First-principles data

At the HSE06 level, the (010) double perovskite NaPr2IrO6 surface (outermost layer O, subsurface O, from the bulk band edges) (remark: 4f levels left out) shows an EA of 3.98 eV. At the r2SCAN+rVV10 level, NiC6N2H4Br2 [Pmc21, #26] shows a net magnetisation M of the isolated layer of 2 μB per formula unit, a monolayer thickness excluding van der Waals radii of 9.34 angstrom, a basal spacing of the crystal of 7.13 angstrom and a shortest interlayer contact of 2.25 angstrom. According to r2SCAN, Si on Ge's site next to interstitial H in α-quartz GeO2 [P3121] has a metastable transition level ε(+/0) measured from the VBM of 4.15 eV. At the r2SCAN+rVV10 level, PdO2 [P-3m1, #164] shows a monolayer thickness excluding van der Waals radii of 1.96 angstrom, a lattice strain on going from bulk to free-standing monolayer of -0.5 %, a basal spacing of the crystal of 4.14 angstrom and a shortest interlayer contact of 2.82 angstrom. At the r2SCAN+U level, the (010) Ba5Mo2O10 surface [Cc, #9] (outermost layer half a layer of Ba4O2, subsurface O, from the bulk band edges) shows an EA of 1.31 eV. At the r2SCAN with HSE06 band edges level, a lithium-on-zinc substitution in ordered ZnGe0.5Si0.5N2 [P21, #4] (on the 2a site, fractional coordinates 0.08, 0, 0.37) (remark: further charges may be stable) shows an emission FWHM at 300 K for electron capture in charge state 0 of 0.56 eV. According to r2SCAN+rVV10, the (11-20) La3HfBi5 surface [P63/mcm, #193] (outermost layer Bi, subsurface 2 La) has an E_surf of 0.82 J m⁻². At the r2SCAN level, the (100) TbIrSi surface [Pnma, #62] (outermost layer 2 Tb, subsurface Ir) shows an E_vac − E_F of 3.13 eV.